Simulation summary

We ran HSE06 on r²SCAN geometries on an O atom (bonded to 1 In and 2 Ga; 2.88 Å from the defect) at an O vacancy (charge +2; the missing O was bonded to 2 In and 1 Ga; nearest metals Ga at 2.1 Å, In at 2.5 Å, In at 2.5 Å, Ga at 2.6 Å and Ga at 3.3 Å) in amorphous InGaZnO4 (remark: such values missed their lab check; a learned potential made the glass) and found that its quadrupole coupling C_Q of ¹⁷O is 4.42 MHz.
When an O atom (bonded to 2 In and 2 Ga at 1.88 to 2.51 Å) in non-crystalline In–Ga–Zn oxide with [In]:[Ga]:[Zn] = 2:1:1 (no defects, quench #4) is calculated with HSE06 on r²SCAN geometries (remark: such values missed their lab check; a learned potential made the glass; the sign means little, as η is near 1), the quadrupole coupling C_Q of ¹⁷O is 2.79 MHz.
When an O atom (bonded to 1 In, 1 Ga and 1 Zn; 3.55 Å from the defect) at an O vacancy (charge 0; the missing O was bonded to 2 In and 1 Ga; nearest metals Ga at 1.4 Å, In at 1.8 Å, In at 2.3 Å, Zn at 2.7 Å and Zn at 3.4 Å) in non-crystalline In–Ga–Zn oxide with [In]:[Ga]:[Zn] = 4:2:3 is calculated with r2SCAN (remark: such values missed their lab check; a learned potential made the glass), the quadrupole coupling C_Q of ¹⁷O is 5.93 MHz and the field-gradient asymmetry η is 0.10.